Hf₃MoAs₆ (space group Pmc2₁, #26) by r2SCAN+rVV10 -> calculated density 9.92 g/cm3, energy relative to the most stable decomposition products 83 meV per atom, cohesive energy 5.19 eV atom⁻¹, density of states at the Fermi level 0.29 per eV per atom
YCoSi₂ (space group Cmcm, #63), (131)-oriented surface, spin-paired calculation by r2SCAN -> work function 4.04 eV
Sr₃Sc₃Sb₄ (space group P2₁/m, #11) by r2SCAN -> formation energy -1.06 eV atom⁻¹
MnVO₂ (space group R-3m, #166) by r2SCAN+U -> shear modulus 73 GPa, elastic modulus 193 GPa
Au₂MoS₄ (space group P2₁/m, #11) by r2SCAN+rVV10 -> calculated density 7.01 g/cm3, energy relative to the most stable decomposition products 88 meV per atom, cohesive energy 4.09 eV atom⁻¹, density of states at the Fermi level 0.03 per eV per atom
KAgNiF6 (space group F-43m), (100) surface by r2SCAN+U -> work function 7.09 eV
HgZn3Se3S (space group R3m) by r2SCAN -> calculated density 5.89 g/cm3, energy relative to the most stable decomposition products 34 meV per atom, cohesive energy 2.63 eV atom⁻¹
Sc4AsTe3 (space group Cmmm) by r2SCAN -> cell volume per atom 24.3 Å³ per atom
Y₂O₂(CN₂) (space group Immm, #71) by r2SCAN -> shear modulus 23 GPa, elastic modulus 63 GPa
ZrSnGeO₆ (space group P321, #150) by r2SCAN+U+rVV10 -> cell volume per atom 11.2 Å³ per atom
CuFeRh₂O₅ (space group P-6m2, #187) by r2SCAN+U -> cell volume per atom 11.3 Å³ per atom
PdGeS₃ (space group Pbam, #55) by rev-vdW-DF2 -> formation energy -0.37 eV atom⁻¹
Zr4WMo3B4N4 (space group Pmm2) by r2SCAN -> bulk modulus B_0 292 GPa
Nb₂O₃ (space group C2/c, #15) by r2SCAN -> formation energy -2.43 eV atom⁻¹
Sc₃MoN₅ (space group R-3m, #166) by r2SCAN -> cell volume per atom 12.9 Å³ per atom
Ba₂Sm₂MnFe₃O₁₁ (space group P1, #1) by r2SCAN -> formation energy -2.60 eV atom⁻¹